Computed values

Calculations on a short-circuited Mo(110)/Hf0.5Zr0.5O2(001)/Mo(110) capacitor with a polar Pca2_1 film (8 cation planes thick, ordered alloy, bcc Mo strained to fit the film, abrupt single-domain model, polarization counted from cubic fluorite, with 1/6 O added for each outermost cation at its top interface, at the bottom electrode) with PBEsol on r2SCAN+rVV10 geometries (remark: the same calculation in r2SCAN+rVV10 missed its lab check; includes any change in the interface's bonding) yield a ΔΦB for electrons (P away from electrode − P toward electrode) of -0.03 eV.